First-principles data

Within DFT-HSE06, N8 Y5 Zr3 in R-3m, rhombohedral is found to have an electronic DOS in a window of about ±0.4 eV centered on the Fermi energy of 0.184 states/eV per atom.
Within DFT-PBEsol, ordered Zr0.75Hf0.25O2 in Pmm2, orthorhombic is found to have a calculated largest energy gap near the Fermi level of 4.087 eV and a calculated HOMO-LUMO gap of 4.087 eV.
The (010) surface plane of Ga2 In1 Sb3 in Cmc21, orthorhombic (11.4 Å thick) was studied in DFT-HSE06, where its ⟨d_NN⟩ equals 2.664 Å, its slab thickness d between the centres of the outermost atoms equals 9.832 Å and its shortest interatomic distance equals 2.573 Å.
A neutral Sn vacancy defect (Vac_Sn) (next to 1 Ge, 2 Si and 1 Sn) in ordered Sn0.3125Ge0.25Si0.4375 in Pm, monoclinic (relative to the pure elements, supercell of 32 atoms) was studied in WC (remark: doubtful: it includes the strain energy of another functional's geometry), where its formation energy E_f equals 0.63 eV.
A neutral Si-on-Al antisite defect (Si_Al) in Al1 N3 Si1 Sr1 in P21, monoclinic (supercell of 48 atoms) was studied in DD-r²SCANH (remark: doubtful: the k-mesh, or the interpolation on it, may be too coarse), where its calculated largest energy gap near the Fermi level equals 5.014 eV and its net magnetic moment of the simulation cell (spin only) equals 0.500 μ_B.
Within PET-OMAD-S+D3(BJ) (machine-learned potential), the (100) surface plane of Ag2 Cu1 P1 S4 in I-4, tetragonal (13.8 Å thick) is found to have a surface energy of 0.80 J/m^2.
Within TASK, a neutral Sb-on-Te antisite defect (Sb_Te) (3-fold site) in a sheet of Bi2 Sb2 Se3 Te3 (supercell of 20 atoms) (remark: doubtful) is found to have a conduction band minimum below the vacuum level of 4.98 eV.
A neutral Y vacancy defect (Vac_Y) (site 1 of 2) in Hf1 N4 Y2 Zr1 in P2/m, monoclinic (relative to the pure elements, supercell of 64 atoms) was studied in DFT-r2SCAN (remark: doubtful), where its formation energy E_f equals 2.71 eV.
Ga replacing In (Ga_In) in Ag1 In1 Sn1 in F-43m, cubic (on 1 of 8 sublattice sites) was studied in DFT-PBEsol, where its substitutional energy equals 0.18 eV.
Within WC, the (100) surface plane of Ge2 La1 Ru2 in I4/mmm, tetragonal (6.4 Å thick) is found to have an electronic DOS in a window of about ±0.2 eV centered on the Fermi energy of 0.801 states/eV per atom.
The (100) surface plane of Al1 In2 Sb3 in Cmc21, orthorhombic (8.9 Å thick) was studied in DFT-r2SCAN, where its electronic DOS in a window of about ±0.2 eV centered on the Fermi energy equals 0.341 states/eV per atom.
A (10-10) surface slab of Au1 Ca6 Sb2 (~14 Å thick, indexed on the ordered crystal's axes) was studied in rev-vdW-DF2, where its calculated band gap E_g equals 0.00 eV.
Al substituting for Si in MgScAu2Si2 in Amm2 (1 in 8) was studied in mBEEF (remark: doubtful: it includes the strain energy of another functional's geometry), where its substitutional energy equals -0.04 eV.
The (100) surface plane of Ag1 Au1 Zr6 in I4/mmm, tetragonal (11.2 Å thick) was studied in DFT-r2SCAN, where its calculated band gap E_g equals 0.00 eV.
Within DFT-HSE06, KLiCdO2 in C2/m is found to have a volume per atom of 15.4 Å^3/atom.
Within BLYP, the (001) surface of Al2O3 in P21/c (5.0 Å film) is found to have a conduction band minimum below the vacuum level of 2.74 eV. As measured, Al2O3 (amorphous) has an electron affinity of 3 eV.